Compound & Space group & Theory & Modulus of rigidity (G) [GPa] & E-modulus [GPa] \\
\hline
Ba5In3HfTa3O18 & P21/m & r2SCAN & 84 & 216 \\
Lu₇Na₂CsO₁₂ & #12 & r2SCAN & 25 & 66 \\
Ir₂OsTi₂Ge₂ & #160 & r2SCAN & 102 & 266 \\
MoB₂O₆ & #2 & r2SCAN & 17 & 42 \\
Sn₂Gd₂O₇ & #227 & r2SCAN & 99 & 251 \\
Ta₃HgSrTl₃O₁₄ & #166 & r2SCAN+rVV10 & 70 & 184 \\
Pd₃Ta & #59 & r2SCAN & 89 & 236 \\
AlIn₂As₃ & #36 & r2SCAN+rVV10 & 32 & 83 \\
IrAsS & Pmn21 & r2SCAN & 106 & 264 \\
ThCdCsPSe₂ & #63 & r2SCAN+rVV10 & 21 & 52 \\
PtCaO₃ & #63 & r2SCAN+rVV10 & 83 & 215 \\
NiBaP₂O₇ & #14 & r2SCAN+U & 38 & 96 \\
ordered CuMn₂Te₀.₅Se₃S₀.₅ & #166 & r2SCAN & 22 & 60 \\
Cs2Mg2RhSb3O12 & P-4 & r2SCAN & 34 & 88 \\
Ni₇Hf & #225 & r2SCAN & 87 & 227 \\
BiPd₅ & #12 & r2SCAN & 35 & 97 \\
MoTeF12 & P21/m & r2SCAN+rVV10 & 10 & 23 \\
Ti₁₁CuO₂₄ & #21 & r2SCAN+U & 57 & 155 \\
Pt₂Ta₈C₇ & #164 & r2SCAN & 130 & 341 \\
MnBe2P2 & P42/nmc & r2SCAN & 42 & 107 \\
ScO₂H & #87 & r2SCAN & 27 & 73 \\
Cr₃MoC₂N₂ & #42 & r2SCAN & 243 & 577 \\
La₂BaO₄ & #166 & r2SCAN+rVV10 & 35 & 96 \\
La₂CBr₂ & #164 & r2SCAN+D4 & 15 & 37 \\